At the HISS level, the Ta_{Hf}–Hᵢ pair in monoclinic hafnium dioxide (#14) (net spin 0 μB at charge +2 and 1 μB at charge +1, in a metastable form at charge +1) (remark: one charge is never the lowest (negative U); the pair isn't bound at some charges; such values missed their lab check) shows a vertical PL energy, conduction band electron captured by the defect at q = +2 of 0.75 eV and a vertical absorption energy for exciting an electron from the defect at charge +1 to the conduction band of 2.68 eV. According to rev-vdW-DF2//r2SCAN+rVV10, the etch step (*Si)3CH + HF(g) + HF(g) → (*Si)3CF + HF(g) + H2(g) (HF replacing H, with a second HF as the proton's relay) on 4H-SiC(000-1), with one H on each top C atom (0.98 nm² cell) (remark: not checked against measurements; on the hexagonally stacked one of this polytype's two terraces) has an E(slab with both reactants co-adsorbed) − E(slab) − ΣE(isolated molecules) of -0.50 eV and a ΔE (separated reactants → separated products) of 1.25 eV. At the r2SCAN+rVV10 level, tetragonal (P42/nmc) Hf0.5Zr0.5O2 with Mg on 6.25% of the cation sites and Nb on 12.5% of the cation sites (stress-free, one quasi-random Hf13Zr13Nb4Mg2O64 cell) (remark: this method missed its lab check; the tetragonal cell is distorted, and is tetragonal only on average) shows an orientationally averaged static dielectric constant, clamped cell of 44.4, a lowest principal static dielectric constant at constant strain of 19.1, an intermediate principal component of the static permittivity tensor (clamped) of 49.8 and a maximum principal static dielectric constant, strain-clamped of 64.3. According to rev-vdW-DF2//r2SCAN+rVV10, the etch step (*N)2(*NH)Si(OH) + HF(g) + H2O(g) → (*N)2(*NH)SiF + H2O(g) + H2O(g) (HF replacing OH, with H2O as the proton's relay) on β-Si₃N₄(0001) with NH₂ and NH coverages of 6.0 and 6.0 nm⁻² (1.50 nm² cell) (remark: r2SCAN+rVV10 missed its lab check on barriers; a higher saddle may lie on the way) has an E_act (adsorbed reactants → TS) of 1.63 eV, an E(TS) − E(separated reactants) of 0.35 eV and a backward activation energy Ea,b (adsorbed products as reference) of 1.51 eV. According to harmonic transition-state theory on rev-vdW-DF2, the reaction C2H6* → C2H5* + H* on Al/Cu-terminated θ-CuAl2(101) (remark: this method missed its lab check on barriers) has a log10 of the forward rate constant in s⁻¹ at 200 °C of -3.7, a log10 of the forward rate constant in s⁻¹ at 300 °C of -1.1, a log10 of the forward rate constant in s⁻¹ at 400 °C of 0.8, a log10(k_rev/s⁻¹) at 300 °C, per site at unit coverages of 1.2 and a log₁₀ of the surface reaction probability per collision from the gas phase at 300 °C of -13.2. At the HSE06 on r2SCAN geometries level, an O atom (bonded to 1 In and 2 Ga; 3.27 Å from the defect) at an O vacancy holding two H (charge 0; as two H on metals; the missing O was bonded to 3 Ga; nearest metals Ga at 1.9 Å, Ga at 2.3 Å, Ga at 2.4 Å, Ga at 2.9 Å and Ga at 3.0 Å) in amorphous indium gallium oxide with an atomic In:Ga ratio of 1:2 (remark: such values missed their lab check; a learned potential made the glass) shows a ¹⁷O quadrupolar coupling constant C_Q of -5.19 MHz. According to ωB97X-D3(BJ), the transition state of the gas-phase silylation MoOCl3 + Si2Cl6 → MoO(SiCl3)Cl2 + SiCl4 (doublet path) has a d(Mo–Cl) of the breaking bond of 2.43 angstrom, a Mayer bond order for the Mo-Cl bond being cleaved of 0.67, a r_Si–Si (bond being broken) of 2.64 angstrom, a Mayer bond index of the cleaving Si–Si bond of 0.53, a length of the forming Mo–Si bond of 2.78 angstrom and a Mayer bond order of the forming Mo-Si bond of 0.38. At the r2SCAN+rVV10 level, a short-circuited MIM structure (insulator: wurtzite ZnO(0001), electrodes: CoAl(110)) (8 cation planes thick, CsCl-type CoAl strained to fit the film, single domain) (remark: not checked against measurements) shows a lower principal value of the electrode's lattice-mismatch strain when fitted to the film (positive if stretched) of -0.8 % and a first principal strain ε1 of the electrode lattice-matched to the film (tension positive) of 1.3 %. According to ωB97X-D3(BJ), the ligand-exchange pathway from Co(CH₂CHCH₂)(CO)₃ + SiCl₄ to CoCl(CO)₃ + SiCl₃CH₂CHCH₂ in the gas phase has an entropy of the transition state of step 1 in the 2-step triplet path relative to the isolated reactants at 298 K and 1 bar of -133.4 J/(mol K) and a ZPE contribution to the activation enthalpy ΔH‡ relative to separated reactants, triplet path, step 1 of 2 of -8.4 kJ/mol. According to ωB97M-V/SMD//B3LYP-D4, the intermediate in the aqueous oxidation of the Si-Ge bond of Si(OH)3-Ge(SiH3)3 (a cluster model of SiGe) by peracetic acid (3 further explicit waters, etchant at 1 mol/L, multistep oxidation; at this point: adduct) has a Si-Ge Wiberg bond order (bond to the leaving group) of 0.77, a central Si atomic charge (IAO) of 1.58 e and an IAO charge on the leaving Ge of -0.36 e. According to r2SCAN+rVV10, layered hexagonal AlN, held flat, with Hf substituted on 6.25% of cation sites and 2.08% of cation sites left vacant for charge compensation (clamped to the wurtzite phase's (0001) plane at -1% biaxial strain, one quasi-random Al44Hf3N48 cell) has an Al effective coordination number of 3.3, an average bond length of Al of 1.805 angstrom, a Hf effective coordination number of 4.3, an average bond length of Hf of 2.000 angstrom, a N effective coordination number of 3.3 and an average bond length of N of 1.813 angstrom. At the transition-state theory on r2SCAN+rVV10 level, the reaction Si-H + HCl → Si-Cl + H2 of one molecule with one Si-H bond in hydrogenated amorphous SiCN with 21 atomic percent hydrogen (simulated as Si₄₆N₃₂C₂₆H₂₈) (at one 1.49 Å bond picked for a low transition state and for a low product, with the attacked Si bonded to 1 H, 2 N and 1 C, and the leaving H to 1 Si) (remark: not checked against measurements; the glass is a bond-switching model; no tunnelling or back reaction) shows a log10(A/s⁻¹) at 25 °C (ZPE term included in A) of 13.1, a log10(A/s⁻¹) at 400 °C (ZPE term included in A) of 13.0 and a log10(A/s⁻¹) at 900 °C (ZPE term included in A) of 12.9. At the r2SCAN level, Mn solute atom at an Os lattice site near the I2 SF on (0001) of osmium (#194) shows a m_Mn at the fault-plane nearest site of 3.17 Bohr magnetons and a magnetic moment of Mn far from the fault of 2.77 Bohr magnetons. According to LAK on r2SCAN geometries, an In atom (bonded to 5 O at 2.09 to 2.29 Å) in a-InGaZnO (In:Ga:Zn = 2:3:1) (defect-free, quenched sample 7) (remark: such values missed their lab check, which had only other elements; a learned potential made the glass) has a nuclear quadrupole interaction constant C_Q(¹¹⁵In) of -130 MHz. At the rev-vdW-DF2 level, atomic H adsorbed on Al-terminated RuAl(100) precovered with 13.0 H per nm² (1.07 nm² cell) (remark: this method missed its lab check on clean surfaces) shows a formation energy E_f with respect to gaseous H₂ of -0.31 eV and a change in adsorbate binding energy from the clean surface (positive = weakened, negative = strengthened) of -0.12 eV. According to r2SCAN+rVV10, the band of the Si-O stretch of OH bonded to Hf and Si (mixed with the torsion of OH bonded to Si; 2 modes per cell) at the reacting site before the step Hf-O-H* + AlMe3 → Hf-O-AlMe2* + CH4 (earlier: HfCl4 binds at O-H and loses Cl as HCl, then H2O replaces the grafted group's Cl with OH, releasing HCl (three times)) on hydroxylated α-cristobalite SiO₂(101) (single silanols, 4.9 OH/nm²) (1.6 nm² cell) has an avg. bond length (stretching bonds) of 1.668 angstrom, an axial component of the bond's Cartesian interatomic force constant of 19.9 eV/Å² and a relative weight of the specified vibration in the band of 47 %. At the r2SCAN level, an In atom (bonded to 5 O; to 6 O without the defect; 2.29 Å from the defect) at an O vacancy (charge +2; the missing O was bonded to 3 In; nearest metals In at 2.2 Å, In at 2.3 Å, In at 2.4 Å, Ga at 3.6 Å and Ga at 3.8 Å) in amorphous indium gallium oxide with an atomic In:Ga ratio of 3:1 (remark: not checked against measurements; a learned potential made the glass; includes a lasting rearrangement of the glass; without the cell's charged background, about 0.2 eV higher per unit of positive charge; with the core hole its sign may differ) shows a ΔEB(In 1s, initial state) with respect to the pristine-film In average of 0.78 eV and an initial-state ΔBE(In 1s) vs. the same atom without the defect of 0.44 eV. At the r2SCAN+rVV10 with HSE06 band edges level, Feᵢ in MgZnSe₂ (#115) (an ordered alloy) (remark: a lower state may be missing; less sure for a partly filled d or f shell; the host's gap may be too narrow) shows a (2+/+) thermodynamic transition level above the valence band edge of 1.15 eV, a (2+/+) thermodynamic transition level below the conduction band edge of 1.79 eV, a (+/0) thermodynamic transition level above the valence band edge of 2.63 eV and a (+/0) thermodynamic transition level below the conduction band edge of 0.31 eV. According to RPBE on r2SCAN+rVV10 geometries, a short-circuited W(110)/ZrO₂(001)/W(110) capacitor with a polar Pca2_1 film (8 cation planes thick, bcc W strained to fit the film, abrupt single-domain model, polarization counted from cubic fluorite, with 1 O added for each outermost cation at its top interface, polarized toward the top interface) (remark: not checked against measurements) has a change in electron barrier height at the top interface relative to the stoichiometric interface of -0.58 eV. According to r2SCAN, the O_{N}–Vac_{N} pair in aluminum nitride (charge -1, Cs symmetry, atom: the defect's O, with 3 Al as neighbours) has a highest single-atom vibrational wavenumber with all other atoms frozen of 606 cm-1, an Einstein wavenumber along the intermediate principal axis (all other atoms fixed) of 509 cm-1 and a single-atom vibrational frequency in the softest direction with all other atoms frozen of 315 cm-1. According to PBE0-D3(BJ)/SMD//B3LYP-D4, the In(OH)₂(H₂O)-PH₂ + H₂O₂ reaction in water (In–P bond oxidation, cluster model of InP) (4 further explicit waters, etchant at 1 mol/L, multistep oxidation) (remark: this method missed its lab check; the change with temperature is unreliable; B3LYP-D4 and ωB97M-V disagree, so the saddle may be misplaced; the metal has fewer neighbors than in many solids, so may react far more easily than its film; the metal may hold too few waters; ωB97M-V's barriers on metals are below measured ones) has a log10 of the Eyring rate constant per bond (s⁻¹) at 80 °C and 1 M etchant of -1.6. At the r2SCAN+rVV10 on rescaled rev-vdW-DF2 geometries level, Ni(100) (FM state) with Ta on one Ni site 3.4 Å deep (remark: the same calculation in rev-vdW-DF2 missed its lab check on pure metals) shows a substitution energy of Ta for Ni relative to solid Ta and ferromagnetic bulk Ni of -0.49 eV and an energy of the impurity at this site relative to the same kind of site 5.2 Å deep (negative means more stable here) of 0.09 eV. According to r2SCAN-D4/SMD//B3LYP-D4, the SiH₂(NH₂)-H cluster (H-rich nitride or polysilazane model) with its Si-H bond oxidized by HO₂⁻ in water (3 further explicit waters, etchant at 1 mol/L, multistep oxidation) (remark: this method missed its lab check; probably overstates the barrier, as another protonated group would leave first) has a Gibbs free energy barrier at 25 °C (largest rise from the reactants or any preceding minimum) of 49.8 kJ/mol and a log10 of the Eyring rate constant per bond (s⁻¹) at 25 °C and 1 M etchant of 4.1. According to r2SCAN on HSE06 geometries, Ag on Ga's site in zinc-blende GaAs (F-43m) (charge -1, spin 1/2, about C1 symmetry, nucleus: As with 3 Ga at 2.40 to 2.44 Å and 1 Ag at 2.51 Å, 4.06 Å from the atom with the most spin) (remark: sensitive to the k-mesh; the isotropic part lacks core polarization; in a test radical the isotropic part was over 25% off the all-electron value) has an A_iso(⁷⁵As) of 53.7 MHz and an axial component T of the As-75 hyperfine tensor (A∥ = a_iso + 2T) of 32.2 MHz. At the DD-r2SCAN level, the Ge_{Zr}–Ti_{Zr} pair in monoclinic zirconium oxide (in its lowest form at each charge) (remark: the pair may not be bound; its two charges lie on unlike sites or axes; not checked against measurements) shows a (2-/3-) thermodynamic transition level above the valence band edge of 4.43 eV, a pressure dependence of the (-2/-3) level above EV, d(ET − EV)/dP of 35 meV/GPa and a pressure coefficient of EC − ε(-2/-3) of -33 meV/GPa. At the r2SCAN level, substitutionally Si-doped InAlP₂ (P-4m2, 6.25% of P sites, 1.4×10²¹ cm⁻³) (ordered alloy, periodic array of neutral dopants, at the undoped r2SCAN lattice) (remark: the same calculation in HSE06 missed its lab check) shows a relative change in the optical effective mass due to spin-orbit coupling for the undoped host at the same hole density in the rigid-band approximation of 4 %. According to r2SCAN, an O atom (bonded to 2 Ga and 2 Zn; to 2 Ga and 1 Zn without the defect; 3.66 Å from the defect) at an O vacancy holding one H (charge -1; as H on metal; the missing O was bonded to 1 In and 2 Ga; nearest metals Ga at 1.7 Å, Ga at 2.1 Å, Ga at 2.5 Å, In at 3.2 Å and In at 3.4 Å) in a-InGaZnO (In:Ga:Zn = 1:2:1) (remark: not checked against measurements; a learned potential made the glass; metals trap two of the electrons, and in HSE06 such forms are almost never as stable as charge +1; includes a lasting rearrangement of the glass; without the cell's charged background, about 0.2 eV higher per unit of positive charge; with the core hole its sign may differ) has a ΔEB(O 1s, initial state) with respect to the pristine-film O average of -0.10 eV and an initial-state ΔBE(O 1s) vs. the same atom without the defect of -0.18 eV. At the ωB97X-D3(BJ) level, the transition state of the gas-phase ligand exchange Mo(CH2CHCH2)Cp(CO)2 + Al(CH3)2Cl → MoCpCl(CO)2 + Al(CH2CHCH2)(CH3)2 (singlet path, step 1 of 2) shows a distance between the Al and C atoms that become bonded in the reaction of 2.46 angstrom and a Mayer bond order of the Al–C bond formed in the reaction of 0.42. According to r2SCAN, B on Ge's site in alpha-quartz GeO2 (P3121) (charge -1, C2 symmetry, local vibrational mode: the 2nd highest of 4, in a phonon gap) (remark: its lab check passed, but had no case like this) has a ¹¹B→¹⁰B isotope shift of the harmonic frequency for the defect's B atom of 14.2 cm-1. According to r2SCAN, a freestanding 1.24 nm (010) film of titanium disilicide (#70) (with a the shortest axis and c the longest, 18 atomic layers, both faces Si-terminated and cut 0.72 Å above the next Ti layer, with 4.9 H atoms/nm² adsorbed in an ordered layer on the top face, 300 K, current along [10-1]) (remark: not checked against measurements) has a ballistic conductance per unit width at E − EF = -0.2 eV of 6.62 G₀/nm, a ballistic conductance per unit width at E − EF = -0.1 eV of 5.88 G₀/nm, a ballistic conductance per unit width at E − EF = +0.1 eV of 6.08 G₀/nm and a ballistic conductance per unit width at E − EF = +0.2 eV of 5.89 G₀/nm. At the LAK on r2SCAN geometries level, a Ga atom (bonded to 5 O; 3.86 Å from the defect) at interstitial H (charge -1; as H on metal; nearest metals Ga at 1.6 Å, Ga at 2.3 Å, Ga at 2.6 Å, Ga at 3.0 Å and Ga at 3.2 Å) in amorphous gallium zinc oxide with an atomic Ga:Zn ratio of 5:1 (remark: such values missed their lab check; a learned potential made the glass; usually not the lowest form at this charge; the sign means little, as η is near 1) shows a ⁷¹Ga NMR quadrupolar coupling parameter C_Q of -8.3 MHz. According to r2SCAN on HSE06 geometries, Cd on Al's site in α-Al2O3 (R-3c) (charge 0, spin 1/2, about C1 symmetry, nucleus: O with 3 Al at 1.87 to 2.01 Å and 1 Cd at 2.18 Å, with the most spin) (remark: in a test radical the isotropic part was over 25% off the all-electron value) has a ¹⁷O isotropic hyperfine coupling constant of -48.0 MHz and an anisotropic ¹⁷O hyperfine coupling constant b (A∥ = a + 2b) of -42.4 MHz.